When a niobium-on-scandium substitution (13-fold site) in Sc3CoAu2 [P4/mmm] (1 in 12) is calculated with r²SCAN, the electronic density of states near the Fermi level (within about 0.4 eV) is 0.619 states/eV per atom, the spin polarization ratio near the Fermi energy is 12.12 % and the largest atomic spin magnetic moment is 1.514 Bohr magnetons.

We ran BEEF-vdW on NiAs-type PdTe and found that its electronic density of states near the Fermi level (within about 0.4 eV) is 0.559 states/eV per atom.

When CaPt3Cu2 [P6/mmm] is calculated with r2SCAN+D3(BJ), the electronic density of states near the Fermi level (within about 0.4 eV) is 0.538 states/eV per atom.

We ran r2SCAN+D3(BJ) on YAuSi [P6_3mc] and found that its electronic density of states near the Fermi level (within about 0.4 eV) is 0.381 states/eV per atom.

When neutral nitrogen at an interstitial site in Fe6Al2B [P-62m] (27-atom cell) is calculated with vdW-DF2, the electronic density of states near the Fermi level (within about 0.4 eV) is 0.816 states/eV per atom, the spin polarization ratio near the Fermi energy is -30.12 %, the cell spin magnetic moment is 33.27 Bohr magnetons and the largest atomic spin magnetic moment is 2.121 Bohr magnetons.

When LaPt5Sb [P-1] is calculated with r²SCAN, the electronic density of states near the Fermi level (within about 0.4 eV) is 0.507 states/eV per atom.

We ran LDA on Y3Pd2Si3 [P2_1/m] and found that its electronic density of states near the Fermi level (within about 0.4 eV) is 0.482 states/eV per atom.

When YNi4Cu8 [C2/m] is calculated with r2SCAN+rVV10, the electronic density of states near the Fermi level (within about 0.4 eV) is 0.582 states/eV per atom.

When a magnesium-on-niobium substitution in 2H-NbS2 (1 in 8) is calculated with r²SCAN (remark: doubtful: a missing or small moment may come from starting with too little spin, or none), the electronic density of states near the Fermi level (within about 0.4 eV) is 0.560 states/eV per atom.

We ran BEEF-vdW on a tin-on-aluminum substitution (site 1 of 3) in Co4CuAl5 [P4/mmm] (4% Sn) and found that its electronic density of states near the Fermi level (within about 0.4 eV) is 0.478 states/eV per atom.

When ordered Ga0.4Al0.6 [R-3m] is calculated with HSEsol, the electronic density of states near the Fermi level (within about 0.4 eV) is 0.315 states/eV per atom.

When a neutral tin vacancy defect in MnSnSe4 [C2/m] (36-atom cell) is calculated with rVV10, the electronic density of states near the Fermi level (within about 0.4 eV) is 0.515 states/eV per atom, the spin polarization ratio near the Fermi energy is 5.78 %, the cell spin magnetic moment is 14.39 Bohr magnetons and the largest atomic spin magnetic moment is 2.930 Bohr magnetons.

We ran PBEsol on Ca3Mg4 [P6_3/m] and found that its electronic density of states near the Fermi level (within about 0.4 eV) is 0.814 states/eV per atom.

We ran PBEsol on a boron-on-carbon substitution in Yb2CN2O2 [P-3m1] (1 in 4) and found that its electronic density of states near the Fermi level (within about 0.4 eV) is 3.056 states/eV per atom.

When In3Al5N6P2 [P3m1] is calculated with PBEsol, the electronic density of states near the Fermi level (within about 0.4 eV) is 0.069 states/eV per atom.

We ran HSEsol on V substituting for Nb (next to 6 Mo, 6 Nb and 2 W) in Nb5W2Mo5 [C2/m] (1 in 15) and found that its electronic density of states near the Fermi level (within about 0.4 eV) is 0.489 states/eV per atom.

When a neutral tantalum vacancy defect in YTaCo4B4 [P4/mmm] (40-atom cell) is calculated with PBEsol, the electronic density of states near the Fermi level (within about 0.4 eV) is 0.519 states/eV per atom.

We ran PBEsol on a copper-on-gold substitution in Au2In [I4/mmm] (1 in 18) and found that its electronic density of states near the Fermi level (within about 0.4 eV) is 0.329 states/eV per atom.

When an iron-on-copper substitution in BaNiCu2 [R-3m] (1 in 16) is calculated with vdW-DF2, the electronic density of states near the Fermi level (within about 0.4 eV) is 0.656 states/eV per atom, the spin polarization ratio near the Fermi energy is -6.70 %, the cell spin magnetic moment is 2.812 Bohr magnetons and the largest atomic spin magnetic moment is 2.378 Bohr magnetons.

We ran v2-sregTM on a neutral H interstitial in SrY3Zn4 [P4/mmm] (32-atom cell) and found that its electronic density of states near the Fermi level (within about 0.4 eV) is 0.749 states/eV per atom.

When BaPtBi [P-6m2] is calculated with r2SCAN+SOC, the electronic density of states near the Fermi level (within about 0.4 eV) is 0.603 states/eV per atom.

When a silver-on-nickel substitution (4-fold site) in Ca2Ni3GaSi4 [C222] (1 in 9) is calculated with rev-vdW-DF2, the electronic density of states near the Fermi level (within about 0.4 eV) is 0.367 states/eV per atom.

We ran optB88-vdW on an antimony-on-silicon substitution (12-fold site) in C49 TiSi2 [Cmcm] (1 in 36) and found that its electronic density of states near the Fermi level (within about 0.4 eV) is 0.322 states/eV per atom.

We ran HISS on Ta substituting for Ti in Ti2Ni3Si4 [P-3m1] (1 in 8) and found that its electronic density of states near the Fermi level (within about 0.4 eV) is 0.253 states/eV per atom.

We ran TM on a bismuth-on-molybdenum substitution (site 1 of 2) in TaWMo2Se8 [Cm] (1 in 4) and found that its electronic density of states near the Fermi level (within about 0.4 eV) is 0.463 states/eV per atom.

We ran GFN1-xTB (tight binding) on SnSi7C2 [Cm] and found that its electronic density of states near the Fermi level (within about 0.4 eV) is 0.104 states/eV per atom.

When a zirconium-on-gold substitution in A15 Nb3Au (25% Zr) is calculated with r²SCAN, the electronic density of states near the Fermi level (within about 0.4 eV) is 1.030 states/eV per atom.

When V12Al3Ge [Pmmm] is calculated with optB88-vdW, the electronic density of states near the Fermi level (within about 0.4 eV) is 1.357 states/eV per atom.

When a neutral tin interstitial in ScSnO2 [R-3m] (28-atom cell) is calculated with r2SCAN+SOC, the electronic density of states near the Fermi level (within about 0.4 eV) is 0.113 states/eV per atom.

When neutral oxygen at an interstitial site in CrRu2Zn [P4/mmm] (32-atom cell) is calculated with r²SCAN, the electronic density of states near the Fermi level (within about 0.4 eV) is 0.731 states/eV per atom.

When neutral silver on the copper site in AuAgCu2 [Pmmm] (32-atom cell) is calculated with LDA, the electronic density of states near the Fermi level (within about 0.4 eV) is 0.266 states/eV per atom.

We ran HSE06 on a titanium-on-niobium substitution in ordered Ta0.5Nb0.5C [P4/nmm] (1 in 8) and found that its electronic density of states near the Fermi level (within about 0.4 eV) is 0.275 states/eV per atom.